1. alpha-pearl ash: rev-vdW-DF2 magnetic moment per atom 0.00 μ_B/atom
2. Be2Si2As3P [C2]: DFT (r2SCAN) magnetic moment per atom 0.00 μ_B/atom
3. FeV(PO4)2F2 [P-1]: r²SCAN+U magnetic moment per atom 0.00 μ_B/atom
4. ScIn [P4/mmm]: DFT (r2SCAN) magnetic moment per atom 0.00 μ_B/atom
5. Ti2Ta3B6 [Cmmm]: DFT (r2SCAN) magnetic moment per atom 0.00 μ_B/atom
6. magnesium monosulfide [F-43m]: HSEsol magnetic moment per atom 0.00 μ_B/atom
7. YNiGe2 [Cmcm]: DFT (r2SCAN) magnetic moment per atom 0.00 μ_B/atom
8. MgNiCu [Cmcm]: DFT (r2SCAN) magnetic moment per atom 0.00 μ_B/atom
9. Cu5Sn2Te7 [C2]: DFT (r2SCAN) magnetic moment per atom 0.00 μ_B/atom
10. K2Zr2O5 [Pnna]: r²SCAN+rVV10 magnetic moment per atom 0.00 μ_B/atom
11. FeGa2S4 [P-3m1]: r²SCAN+rVV10 magnetic moment per atom 0.00 μ_B/atom
12. Zr3GaC4 [Pm-3m]: DFT (r2SCAN) magnetic moment per atom 0.00 μ_B/atom